First-principles data

* LaKO₂ (space group Fd-3m, no. 227): DFT (PBEsol) average linear CTE at room temperature from full quasi-harmonic PBEsol calculations 14.7 ×10⁻⁶ K⁻¹, PBEsol percentage of the other modes' thermal expansion cancelled at room temperature by phonons that stiffen on expansion 2 %
* Ga₄Er (space group Imma, no. 74): DFT (PBEsol) average linear CTE at room temperature from full quasi-harmonic PBEsol calculations 20.1 ×10⁻⁶ K⁻¹, PBEsol percentage of the other modes' thermal expansion cancelled at room temperature by phonons that stiffen on expansion 0.0 %, PBEsol thermal expansion mismatch with 21 × 10⁻⁶/K (average linear coefficient at room temperature) 2.9 ×10⁻⁶ K⁻¹
* Li2MgIn (space group Fm-3m): DFT (PBEsol) average linear CTE at room temperature from full quasi-harmonic PBEsol calculations 41.0 ×10⁻⁶ K⁻¹, PBEsol percentage of the other modes' thermal expansion cancelled at room temperature by phonons that stiffen on expansion 0.0 %
* PbTl₂Sb (space group P4/nmm, no. 129): DFT (PBEsol) average linear CTE at room temperature from full quasi-harmonic PBEsol calculations 53.6 ×10⁻⁶ K⁻¹, absolute ratio of negative- to positive-Grüneisen mode contributions to thermal expansion at room temperature (PBEsol) 0.0 %
* alpha-Ta₂C: PBEsol, fully quasi-harmonic average linear CTE at room temperature from full quasi-harmonic PBEsol calculations 4.3 ×10⁻⁶ K⁻¹; vs experimental value: linear thermal expansion coefficient 7.8 10⁻⁶/K
* Rh₃MgSiB (space group P-62m, no. 189): DFT (PBEsol) average linear CTE at room temperature from full quasi-harmonic PBEsol calculations 10.6 ×10⁻⁶ K⁻¹, PBEsol percentage of the other modes' thermal expansion cancelled at room temperature by phonons that stiffen on expansion 0.0 %
* Al₂Ho (space group Fd-3m, no. 227): PBEsol, fully quasi-harmonic average linear CTE at room temperature from full quasi-harmonic PBEsol calculations 11.9 ×10⁻⁶ K⁻¹
* ordered Zr₀.₅Ti₀.₅N (space group R-3m, no. 166): DFT (PBEsol) average linear CTE at room temperature from full quasi-harmonic PBEsol calculations 7.4 ×10⁻⁶ K⁻¹, PBEsol percentage of the other modes' thermal expansion cancelled at room temperature by phonons that stiffen on expansion 0.0 %
* RuY₃ (space group Pnma, no. 62): DFT (PBEsol) average linear CTE at room temperature from full quasi-harmonic PBEsol calculations 9.9 ×10⁻⁶ K⁻¹, PBEsol percentage of the other modes' thermal expansion cancelled at room temperature by phonons that stiffen on expansion 0.0 %
* anti-Th3P4-type La₄Sb₃: DFT (PBEsol) average linear CTE at room temperature from full quasi-harmonic PBEsol calculations 11.5 ×10⁻⁶ K⁻¹, PBEsol percentage of the other modes' thermal expansion cancelled at room temperature by phonons that stiffen on expansion 0.0 %
* AlGa₄GeSb₄ (space group I-4, no. 82): DFT (PBEsol) average linear CTE at room temperature from full quasi-harmonic PBEsol calculations 6.3 ×10⁻⁶ K⁻¹, PBEsol percentage of the other modes' thermal expansion cancelled at room temperature by phonons that stiffen on expansion 31 %
* B2 MgLa: DFT (PBEsol) average linear CTE at room temperature from full quasi-harmonic PBEsol calculations 13.7 ×10⁻⁶ K⁻¹, PBEsol percentage of the other modes' thermal expansion cancelled at room temperature by phonons that stiffen on expansion 2 %
* PrB₂C₂ (space group P4/mbm, no. 127): PBEsol, fully quasi-harmonic average linear CTE at room temperature from full quasi-harmonic PBEsol calculations 5.7 ×10⁻⁶ K⁻¹
* SnMo₂Ti₂C₃ (space group P3m1, no. 156): PBEsol, fully quasi-harmonic average linear CTE at room temperature from full quasi-harmonic PBEsol calculations 7.8 ×10⁻⁶ K⁻¹
* Ga₁₂PdLu₄ (space group Im-3m, no. 229): DFT (PBEsol) average linear CTE at room temperature from full quasi-harmonic PBEsol calculations 17.1 ×10⁻⁶ K⁻¹, PBEsol percentage of the other modes' thermal expansion cancelled at room temperature by phonons that stiffen on expansion 0.0 %
* L10 IrTa: PBEsol, fully quasi-harmonic average linear CTE at room temperature from full quasi-harmonic PBEsol calculations 7.3 ×10⁻⁶ K⁻¹